Simulation summary

γ-dinickel orthosilicate, Ag_Ni center, site fraction 1/8 by DFT (r2SCAN) -> substitution energy 3.49 eV
CuHg2GaTe4 (I-42m), Ag substituting for Cu, 1 in 4 by rev-vdW-DF2 (remark: doubtful: it includes the strain energy of another functional's geometry) -> substitution energy 0.06 eV
trigonal In8Te3Se4S (P3m1), Br_Se center (site 3 of 4), site fraction 1/12 by SevenNet-l3i5+D3(BJ) (machine-learned potential) -> substitution energy -0.28 eV
monoclinic CuIrS2 (P2_1/m), Pt_Ir center, site fraction 1/8 by hybrid DFT (HSE06) (remark: doubtful) -> substitution energy 1.33 eV
monoclinic BaSbAs2 (C2/m), Pb_Sb center, site fraction 1/8 by hybrid DFT (HSE06) -> substitution energy 0.48 eV
triclinic MnTiVSe4 (P1), Mg_Ti center, site fraction 1/4 by DFT (r2SCAN) -> substitution energy 1.09 eV
orthorhombic Mo5CrC6 (Imm2), P_C center (next to 1 Cr and 5 Mo), site fraction 1/12 by DFT (r2SCAN) -> substitution energy 0.66 eV
CaZn3Al (I4mm), Ni substituting for Zn (4-fold site), 1 in 15 by hybrid DFT (HSE06) -> substitution energy -0.07 eV
Ca2ScBiO6 (P21/c), Sn substituting for Bi, 1 in 4 by OFR2 (remark: doubtful: it includes the strain energy of another functional's geometry) -> substitution energy -0.72 eV
Nb6RuIn (Pm-3), Ir substituting for Ru, 1 in 4 by r2SCAN+SOC -> substitution energy -0.93 eV
tetragonal NaAgIn2Te4 (I-42m), Ge_In center, site fraction 1/8 by DFT (r2SCAN) -> substitution energy 1.58 eV
TaNb3O10 (P1), S substituting for O (site 2 of 10), 1 in 20 by SevenNet-0 (machine-learned potential) -> substitution energy 3.20 eV
chalcopyrite magnesium silicon diphosphide, Ta_Mg center, site fraction 1/10 by DFT (r2SCAN) -> substitution energy 3.06 eV
cubic Cu (copper) (Fm-3m), As_Cu center, site fraction 1/27 by hybrid DFT (HSE06) (remark: doubtful: it includes the strain energy of another functional's geometry) -> substitution energy -0.03 eV
hexagonal LaPtPdIn (P-6m2), Ag_Pt center, site fraction 1/8 by SevenNet-0 (machine-learned potential) -> substitution energy 1.11 eV
Sc5Si3 (P63/mcm), Ca substituting for Sc (8-fold site), 1 in 30 by DFT (LDA) (remark: doubtful: it includes the strain energy of another functional's geometry) -> substitution energy 1.34 eV
NbCrPt6 (P4/mmm), Fe substituting for Cr, 1 in 4 by DFT (r2SCAN) -> substitution energy 0.31 eV
rhombohedral Li7TaO6 (R3), As_Li center (site 1 of 3), site fraction 1/14 by PET-OMat-S (machine-learned potential) -> substitution energy 5.68 eV
hexagonal GaSe (gallium monoselenide) (P-6m2), Bi_Ga center (site 1 of 2), site fraction 1/16 by HSE06+D3(BJ) (remark: doubtful: it includes the strain energy of another functional's geometry) -> substitution energy 2.46 eV
tetragonal CaPt7Bi2P2 (I4/mmm), Co_Pt center (12-fold site), site fraction 1/14 by DFT (PBEsol) -> substitution energy 1.97 eV
tetragonal SrScP (P4/nmm), S_P center, site fraction 1/8 by DFT (r2SCAN) -> substitution energy -0.67 eV
orthorhombic beryllium silicon nitride, S_N center (site 2 of 2), site fraction 1/32 by r2SCAN+D3(BJ) (remark: doubtful: it includes the strain energy of another functional's geometry) -> substitution energy 5.45 eV
chalcopyrite cadmium germanium diarsenide, Lu_Cd center, site fraction 1/8 by DFT (r2SCAN) -> substitution energy -0.71 eV
Cd3Hg3S5Se (P1), In substituting for Hg (site 1 of 3), 1 in 9 by hybrid DFT (HSE06) (remark: doubtful: it includes the strain energy of another functional's geometry) -> substitution energy -0.37 eV